PdCo$_{2}$ (Immm, no. 71), (001) surface, 4.0 Å film | GGA-PBEsol | surface energy 2.78 J/m2
Sn2SSe (R-3m), (11-20) surface, 4.1 Å film | optB88-vdW (remark: doubtful: it includes the strain energy of another functional's geometry) | surface energy 0.29 J/m2
Hf$_{3}$Sb$_{2}$S$_{3}$ (P$\bar{6}$2m, no. 189), (10$\bar{1}$0) surface, 6.2 Å film | r²SCAN (remark: doubtful: it includes the strain energy of another functional's geometry) | surface energy 1.37 J/m2
body-centered tetragonal In, (001) surface, 6.9 Å film | GGA-PBE | surface energy 0.36 J/m2; vs observed: In (I4/mmm): mean surface energy = 0.674 J/m² (high temperature, near melting point)